Compound; Symmetry; Functional; Result
Cs3K2NaP3H3; #146; DFT-PBEsol; "speed of sound (shear waves, polycrystal) 1.348 km/s; θD from the mean sound velocity 146.4 K"
Sr3Ni4Sb4; #121; MS0; electronic DOS in a window of about ±0.4 eV centered on the Fermi energy 0.577 states/eV per atom